Computed values

At the r²SCAN level, Ca<sub>2</sub>Ge<sub>2</sub>O<sub>6</sub>(O<sub>2</sub>) in No. 2 shows an atomic volume of 13.5 Å^3/atom. At the r²SCAN level, HgTeS<sub>3</sub> in No. 9 shows an atomic volume of 28.5 Å^3/atom. According to r²SCAN, MnRuCu<sub>3</sub>As in No. 129 has a density of 8.95 g/cc, a ΔE vs. competing phases of 158 meV per atom, a cohesion energy of 4.05 eV per atom and a total DOS at the Fermi energy of 0.27 per eV per atom. At the r²SCAN+rVV10 level, Rb<sub>9</sub>Pt<sub>2</sub>C<sub>4</sub>I<sub>5</sub> in No. 12 shows a modulus of elasticity in shear of 9 GPa and a Young's modulus E of 23 GPa. At the r²SCAN level, Pd9Te in P4/nmm shows a frequency of the lowest-lying optic mode at the zone centre of 34 cm-1 and a highest Γ-point phonon frequency without LO–TO splitting of 208 cm-1. At the r²SCAN level, the (001) surface of Re2TcO7 in I-4m2 shows a surface energy of 0.95 J/m^2. According to r²SCAN, ScOsO<sub>4</sub> in No. 113 has a ΔH<sub>f</sub> of -2.26 eV per atom. At the r²SCAN level, LiLa<sub>3</sub>HfTiO<sub>9</sub> in No. 1 shows a density of 6.84 g/cc, a ΔE vs. competing phases of 9 meV per atom and a cohesion energy of 6.90 eV per atom. At the r²SCAN level, HfFeCu<sub>2</sub> in No. 59 shows an atomic volume of 13.9 Å^3/atom. According to r²SCAN+rVV10, MgHg<sub>3</sub>O<sub>4</sub> in No. 12 has a density of 9.54 g/cc, a ΔE vs. competing phases of 97 meV per atom and a cohesion energy of 2.93 eV per atom. According to r²SCAN+U, Li2CuFeRh4O9 in P-6m2 has a density of 6.45 g/cc and a ΔE vs. competing phases of 32 meV per atom. According to r²SCAN, Fe<sub>3</sub>GaSn<sub>2</sub> in No. 191 has a density of 7.68 g/cc, a cohesion energy of 3.87 eV per atom and a total DOS at the Fermi energy of 0.308 per eV per atom.